Calculated properties

MgZnSn2O6 in Pm
functional: vdW-DF
remark: doubtful
hole effective mass (harmonic mean over directions): 0.918 m₀

MgPb2S2Se in Imm2
functional: GLLB-SC
hole effective mass (harmonic mean over directions): 0.365 m₀

MgLa2O4 in I4/mmm
functional: LAK
hole effective mass (harmonic mean over directions): 1.812 m₀

In4AlP5 in R3m
functional: LDA
hole effective mass (harmonic mean over directions): 0.181 m₀

Pb3Zn2S3Se2 in R3m, on the lattice of Cd3Zn2S3Se2
functional: PBEsol
remark: doubtful: a control may not isolate what it is meant to, or may not be quite as described
hole effective mass (harmonic mean over directions): 0.779 m₀

PbSbAsO6 in P-31c, +2.4% (0001) biaxial strain
functional: PBEsol
hole effective mass (harmonic mean over directions): 0.681 m₀
mean in-plane stress σ∥ (positive = tensile): 6.771 GPa

LiInO2 in Cmmm
functional: PBEsol
hole effective mass (harmonic mean over directions): 0.971 m₀

InGaAlN3 in Cm
functional: SCAN
remark: doubtful
hole effective mass (harmonic mean over directions): 0.458 m₀

PbS in Fm-3m, constrained to the BaS lattice
functional: r2SCAN
hole effective mass (harmonic mean over directions): 0.277 m₀
expt.: unstrained PbS (halite, Fm-3m): hole mass = 0.1 m_e (density-of-states)

Ba2ZrTiO6 in Pmm2, -1.5% (001) biaxial strain
functional: PBE
remark: doubtful
hole effective mass (harmonic mean over directions): 1.341 m₀

SrPbCl4 in P4/nmm
functional: r2SCAN+D3(BJ)
hole effective mass (harmonic mean over directions): 1.518 m₀

ZrTiO4 in P4/nbm
functional: rev-vdW-DF2
remark: doubtful
hole effective mass (harmonic mean over directions): 2.886 m₀